crystal, symmetry, system, theory, remark, result
CdZn4Se5, I-4m2, electrons, HSE06 + SOC, -, Seebeck coefficient at 300 K (doping 1e+18 per cm³) -236 μV/K; Seebeck coefficient at 300 K (doping 1e+19 per cm³) -83 μV/K; Seebeck coefficient at 300 K (doping 1e+20 per cm³) -22 μV/K
molybdenum ditelluride, P-6m2, -, HSE06 + SOC, -, undoped Seebeck coefficient (600 K) -264 μV/K; undoped Seebeck coefficient (900 K) -200 μV/K
AgSb5O13, Cmcm, -, DFT (r2SCAN), -, rms displacement along one axis at 0 K (Ag) 0.055 Å; rms displacement along one axis at 0 K (Sb) 0.029 Å; rms displacement along one axis at 0 K (O) 0.056 Å
CuSiAsS, R3m, -, DFT (r2SCAN), without LO-TO splitting, highest zone-center phonon frequency 561 cm⁻¹